Calculated properties

We ran r2SCAN meta-GGA on the 155Gd Mössbauer spectrum of Gd3NiPdAgIn3 (space group P-6) and found that its Gd isomer shift relative to the SmPd3 source is 0.36 mm/s, its eQV_zz(Gd) is 1.12 mm/s, its electric field gradient Vzz at Gd is 2.54 ×10²¹ V/m² and its Gd-site field-gradient asymmetry parameter is 0.11.
We ran r2SCAN+U on KFe(SO5)(SO4) (space group P21/m) and found that its energy offset ΔE to the next same-spin valence band is 0.14 eV.
We ran r2SCAN meta-GGA on Ti5MnCo6 (space group Cmmm, No. 65) and found that its number of 3d electrons per titanium atom in filled states is 2.9, its occupied Ti 3d band center relative to the Fermi level is -2.40 eV, its number of 3d electrons per manganese atom in filled states is 5.6, its occupied Mn 3d band center relative to the Fermi level is -2.76 eV, its number of 3d electrons per cobalt atom in filled states is 7.8 and its occupied Co 3d band center relative to the Fermi level is -2.55 eV.
We ran r2SCAN + SOC on Zn2NCl (space group Pna2_1, No. 33) and found that its hole-band spin splitting is 0.00 meV and its spin splitting of the conduction band is 0.00 meV.
When Rb3K2OsO6 (space group C2/m, No. 12) is calculated with r2SCAN meta-GGA, the number of 2p electrons per oxygen atom in filled states is 5.0 and the barycentre of the filled part of the O 2p band referenced to the valence band edge Ev is -3.24 eV.
When YNiRu2C (space group P4/mmm, No. 123) is calculated with r2SCAN meta-GGA (remark: metallic, and in good metals electrons carry most of the heat), the Pugh ratio (K/G) is 2.09, the longitudinal wave velocity is 6.21 km s⁻¹, the transverse speed of sound is 3.36 km s⁻¹, the mean sound velocity vm is 3.75 km s⁻¹, the characteristic Debye temperature Θ is 468 K and the theoretical minimum κL is 1.3 W m-1 K-1.
We ran r2SCAN+U on FeGe2O4 (space group Imma, No. 74) and found that its electron effective mass along b is 0.75 m_0, its effective mass of electrons along the crystallographic a axis is 1.3 m_0 and its me* along c is 1.7 m_0.
We ran r2SCAN+U+rVV10 on CsNpVBr6 (space group P312, No. 149) and found that its calculated smallest direct band-gap energy Eg,dir is 1.93 eV and its calculated band gap with SOC is 1.75 eV.